First-principles data

At the DFT (PBEsol) level, ordered Cd₀.₈Mg₀.₂S₀.₈Te₀.₂ [No. 119] shows a calculated minimum direct band gap of 0.693 eV.

According to SG4, ZrTaV₂Ge₂ [No. 99] has a DOS within ~0.2 eV of EF of 0.428 states/eV per atom.

According to r2SCAN meta-GGA, Cs2KYCl6 [Fm-3m] has a lowest zone-centre optic mode frequency (negative when imaginary) of -40.01 1/cm, an ε∞ (isotropic average) of 2.486, a long-wavelength index of refraction (isotropic average) of 1.577 and a birefringence Δn (ne − no) of 0.000.

At the vdW-DF3-opt1 level, HfSeTe [No. 156] shows a DOS within ~0.4 eV of EF of 0.252 states/eV per atom.